ordered Hf0.5Zr0.5O2 [I-4m2], (100)-oriented surface, t_film = 8.0 Å by PBE => electron affinity 2.7 eV
wurtzite mercury(II) selenide [P63mc], (11-20)-oriented surface, t_film = 4.3 Å by HSE06 => electron affinity 3.7 eV
wurtzite aluminium arsenide [P63mc], (10-10)-oriented surface, t_film = 10.5 Å by rSCAN => electron affinity 3.7 eV [observed: AlAs (zincblende, F-43m): electron affinity 3.5 eV (298 K)]
diantimony triselenide (Sb2Se3) [Pnma], two-dimensional structure, 2L by RPBE+D3 => electron affinity 3.8 eV [observed: Sb2Se3 (Pnma): electron affinity 4.15 eV]